1. monoclinic W$_2$Mo$_2$S$_5$Se$_3$ (Cm), two-dimensional (2D) nanosheet, layer number N = 1: r2SCAN+D3(BJ) energy of cleavage 0.4 J/m2
2. trigonal Cd$_2$SeTe(11$\bar{2}$0) surface (P3m1), 6.8 Å thick film: MS2 ionisation energy 5.8 eV
3. triclinic Hf$_3$Zr$_3$C$_2$N$_2$ (P1), $\mathrm{Se_{N}}$ defect (next to 4 Hf and 2 Zr), 1/6 substitution: r2SCAN (remark: doubtful: it includes the strain energy of another functional's geometry) substitution energy 3.2 eV
4. NbRuCoAl (P4mm): r2SCAN density of states within about 0.2 eV of the Fermi energy 0.669 states/eV per atom, Fermi velocity averaged over the Fermi surface 3.076 10⁵ m/s
5. trigonal YScInN$_3$ (P3m1), neutral $\mathrm{Va_{Y}}$ defect, pure-element reservoirs, 24-atom supercell: PBE (remark: doubtful: it includes the strain energy of another functional's geometry) formation enthalpy 8.0 eV
6. Mo (Im-3m), Ni substituting for Mo, 1 in 32: PBE (remark: doubtful) substitution energy 0.7 eV
7. tetragonal BaSiGe (I4$_1$md): r2SCAN (remark: doubtful: it includes the strain energy of another functional's geometry) formation energy -0.4 eV atom⁻¹
8. rhombohedral ScGaO$_3$(11$\bar{2}$0) surface (R$\bar{3}$), 5.2 Å thick film: PBE surface energy σ 1.2 J/m2
9. Lu2AlGaB8 (Amm2), (010) surface, 13.8 Å film: PET-OMAD-S (machine-learned potential) surface energy σ 2.5 J/m2
10. monoclinic Pb$_5$SnO$_6$ (Pm), two-dimensional (2D) nanosheet, 2 ML: r2SCAN+rVV10 (remark: doubtful) ionisation energy 3.8 eV
11. monoclinic zirconium dioxide(0 0 1) surface, 7.8 Å thick film: PBE (remark: doubtful: it includes the strain energy of another functional's geometry) surface energy σ 1.1 J/m2 [lab value: ZrO2 (monoclinic, P21/c): mean surface energy = 2.9 J/m² (surface enthalpy, hydrated surface, averaged over facets, calorimetry on nanoparticles)]
12. MnCoNi6 (P4/mmm): PET-OMat-S (machine-learned potential) volume 11 Å³ per atom
13. ZrBr3 (P63/mcm), Nb substituting for Zr, 1 in 6: PBE+D3(BJ) (remark: doubtful: the average over energy may be far from the value at the Fermi level itself, and can even change the other way) density of states within about 0.4 eV of the Fermi energy 0.402 states/eV per atom
14. tetragonal NiCuAl$_2$ (P4/mmm): LDA volume 12 Å³ per atom
15. cubic potassium hexachloropalladate(IV) (Fm$\bar{3}$m), $\mathrm{S_{Cl}}$ defect, 16.7% S doping: PBE net μ$_{spin}$ per cell 1 μ_B, highest spin magnetic moment among all atomic sites 0.504 μ_B
16. trigonal ScAlN$_2$ (P3m1), neutral $\mathrm{Va_{N}}$ defect (next to 3 Al and 1 Sc), simulation box of 36 atoms: PBEsol mean outward relaxation of the nearest neighbours around the defect 0.037 Å, greatest distance moved by any host atom 0.121 Å